Simulation summary

Compound & Symmetry & Case & Theory & Remark & Maximum spin magnetic moment on a single atom [μ_B] \\
\hline
BaVF6 & R-3 & - & r2SCAN & - & 0.960 \\
M-type GdTaO4 & C2/c & - & TASK & - & 6.750 \\
trigonal LiRuF₆ & P312 & - & LDA & - & 1.940 \\
scheelite-type europium(II) molybdate & - & (001) face, d_slab = 5.8 Å & HSE06 & - & 6.777 \\
orthorhombic Ca₃CrN₃ & Cmcm & point defect V_N⁰ (site 2 of 2), simulation box of 28 atoms & HSE06 & doubtful: differences from other cells or methods may come from unequal k-meshes, smearings or other settings & 2.107 \\
orthorhombic MgVO₃ & Cmcm & - & r2SCAN+D3(BJ)-ATM & - & 0.789 \\
trigonal BaIrPtO₆ & P312 & - & r2SCAN & - & 1.154 \\
D019 Co₃Pt & - & (0001) face, d_slab = 6.1 Å & r2SCAN & - & 2.080 \\
monoclinic Na₂HSI & P2₁/m & point defect P_S, substitution level 1/8 & r2SCAN & doubtful: differences from other cells or methods may come from unequal k-meshes, smearings or other settings & 0.112 \\
rhombohedral MgMn₂SnO₆ & R3 & - & LDA & - & 4.617 \\
tetragonal Rb₄IrO₄ & I4/m & (100) face, d_slab = 12.2 Å & r2SCAN & not the ground state & 1.361 \\
orthorhombic ErSeI & Pmmn & - & HSE06+D3(BJ) & not the ground state & 2.999 \\
AgTl₂VCl₆ & - & film, in (10-10) orientation,, around 12 Å in thickness, indices relative to the ordered structure's axes, outermost Cl exchanged for Br & HSE06 & - & 1.821 \\
trigonal Mn₂NiO₈ & P-3 & atomically thin sheet, 3L & HISS & - & 1.674 \\
CsMnCl3 & Pm-3m & - & PBEsol & - & 4.336 \\
trigonal BaRhBiO₆ & P312 & (11-20) face, d_slab = 5.4 Å & r2SCAN & - & 0.000 \\